First-principles data

Task: estimate the HISS result for Ag<sub>3</sub>PdZn<sub>4</sub> [P4/mmm].
Answer: volume per atom 15.5 Å^3/atom

Task: estimate the HSE06 hybrid DFT result for AgAl<sub>6</sub> [C2/m].
Answer: enthalpy of formation 0.01 eV atom⁻¹

Q: What does PET-MAD-S 1.6 (machine-learned potential) give for KRbIn2As2O [Cm] (+1.5% shear strain between [010] and [100])?
A: The lowest zone-center optical phonon frequency (negative if imaginary) is 68.21 cm-1.

Q: What does r2SCAN meta-GGA give for Al<sub>2</sub>C<sub>4</sub>Ti<sub>3</sub>V<sub>3</sub> [P-3m1]?
A: The intrinsic resistivity at 300 K is 24.8 μΩ·cm.

Q: What does SevenNet-0 (machine-learned potential) give for AlZn<sub>3</sub> [C2/m] ((010) plane strained biaxially by +1%)?
A: The volume per atom is 15.5 Å^3/atom.

Task: estimate the r2SCAN-L result for ordered Zr<sub>0.5</sub>Ti<sub>0.5</sub>N [P-3m1].
Answer: volume per atom 10.9 Å^3/atom

Q: What does r2SCAN meta-GGA give for Cl<sub>2</sub>HK<sub>3</sub> [P-3m1] (+1.5% strain along [11-20], no Poisson relaxation)?
A: The ε(0) is 5.9.

Task: estimate the DFT (PBEsol) result for HfN<sub>2</sub>W<sub>2</sub> [Immm].
Answer: intrinsic resistivity at 300 K 32.2 μΩ·cm

Task: estimate the MN15-L result for Al<sub>4</sub>Cu<sub>4</sub>Mo<sub>3</sub>V [I4mm] (16 GPa).
Answer: density of states within about 0.4 eV of the Fermi energy 0.442 states/eV per atom

Q: What does r2SCAN meta-GGA give for ordered Rb<sub>2</sub>S<sub>0.5</sub>Se<sub>0.5</sub> [P4/mmm] ((001) plane strained biaxially by -0.5%)?
A: The lowest zone-center optical phonon frequency (negative if imaginary) is 50.03 cm-1, the ε<sub>∞</sub> (isotropic average) is 3.048, the n<sub>∞</sub> (orientational average) is 1.746 and the optical birefringence (extraordinary minus ordinary) is 0.001.

Q: What does r2SCAN meta-GGA give for magnesia [P3m1]?
A: The ε(0) is 5.6.
As measured, MgO (Fm-3m) has a static permittivity of 9.65.

Task: estimate the PET-MAD-S 1.6 (machine-learned potential) result for GeLi<sub>2</sub>S<sub>2</sub>Se<sub>2</sub>Th [P2/m].
Answer: Debye temperature (elastic) 272.8 K

Q: What does rVV10 give for AgAuS2 [C2/m] (-1% uniaxial strain along [100]) (remark: without LO-TO splitting)?
A: The highest optical phonon frequency at Γ is 301 cm-1.

Q: What does DFT (PBEsol) give for Ga<sub>2</sub>GeNi<sub>3</sub> [P-3m1]?
A: The K<sub>0</sub> is 169 GPa.

Task: estimate the r2SCAN meta-GGA result for Pb<sub>5</sub>Rh<sub>4</sub>Sn<sub>3</sub> [P-43m].
Answer: volume per atom 23.2 Å^3/atom

Q: What does DFT (PBEsol) give for Ag<sub>2</sub>BGaSSe<sub>3</sub> [P1]?
A: The K<sub>0</sub> is 66 GPa.

Task: estimate the DFT (PBEsol) result for AgGeP [R3m].
Answer: density of states within about 0.2 eV of the Fermi energy 0.331 states/eV per atom and average band velocity magnitude at E<sub>F</sub> 7.297 10⁵ m/s

Q: What does DFT-LDA give for Rb5BrI4 [I4/mmm] (remark: doubtful: it includes the strain energy of another functional's geometry)?
A: The enthalpy of formation is -1.78 eV atom⁻¹.

Q: What does PBEsol0 give for wurtzite CdS [P63mc] (-1.5% uniaxial strain along [1-100])?
A: The calculated lowest direct band-gap energy E<sub>dir</sub> is 2.429 eV.
In the lab, unstrained CdS (wurtzite, P63mc) shows a band gap of 2.5 eV.

Task: estimate the HSE06 hybrid DFT result for CaClNSr [P-3m1].
Answer: calculated energy band gap 3.15 eV

Task: estimate the HSE06 hybrid DFT result for MgZnTe2 [Pmc21] (+2.4% biaxial strain in the (100) plane).
Answer: calculated energy band gap 2.29 eV

Q: What does PET-OMat-S (machine-learned potential) give for AsRhTi [F-43m]?
A: The enthalpy of formation is -0.88 eV atom⁻¹.

Task: estimate the r2SCAN+D3(BJ) result for AlGa<sub>2</sub>InO<sub>6</sub> [Cm].
Answer: maximum phonon frequency at Γ (simulation cell) 759.2 cm-1 and mixing energy relative to InGaO<sub>3</sub> and AlGaO<sub>3</sub> in the Cmc21 structure 30.38 meV/atom

Q: What does HSE06 hybrid DFT give for As<sub>2</sub>Ga<sub>4</sub>NP [Pm]?
A: The volume per atom is 19.0 Å^3/atom.

Q: What does DFT (PBEsol) give for high-temperature barium germanate?
A: The ε<sub>∞</sub> (isotropic average) is 3.348 and the n<sub>∞</sub> (orientational average) is 1.830.
In the lab, BaGeO3 (hexagonal) shows a refractive index of 1.726 (at 589 nm, greatest principal value).

Q: What does r2SCAN+D3(BJ)-ATM give for MoO<sub>8</sub>SiY<sub>2</sub> [I-4] ((001) plane strained biaxially by -1.2%)?
A: The ε(0) is 15.8.

Task: estimate the SevenNet-l3i5 (machine-learned potential) result for CsLi<sub>2</sub>RbSe<sub>2</sub> [P4mm].
Answer: K<sub>0</sub> 19 GPa

Q: What does PET-OMat-S (machine-learned potential) give for LaPPt<sub>5</sub> [P4/mmm]?
A: The arithmetic mean of the Voigt and Reuss shear moduli is 35.55 GPa, the Young's modulus E in the Hill approximation is 99.39 GPa, the elastic stiffness c11 is 217.2 GPa, the elastic stiffness c12 is 157.0 GPa, the elastic stiffness c13 is 120.5 GPa and the elastic stiffness c33 is 229.8 GPa.

Task: estimate the HSE06 hybrid DFT result for Al3GaO6 [Pc].
Answer: mixing energy relative to Ga<sub>2</sub>O<sub>3</sub> and Al<sub>2</sub>O<sub>3</sub> in the Pbcn structure 3.232 meV/atom

Q: What does HSE06 hybrid DFT give for Ag<sub>2</sub>Al<sub>2</sub>Se<sub>3</sub>Te [C2]?
A: The calculated lowest direct band-gap energy E<sub>dir</sub> is 2.170 eV.

Q: What does r2SCAN meta-GGA give for Al<sub>5</sub>N<sub>6</sub>Sc [P-4m2] (+1.6% biaxial strain in (110), no Poisson relaxation)?
A: The strain energy per atom is 7.159 meV/atom and the half-trace of the in-plane stress tensor (compression negative) is 6.587 GPa.

Task: estimate the r2SCAN+SOC result for Cd3HgS3Se [Amm2].
Answer: harmonic mean of the directional hole effective masses 0.259 m_e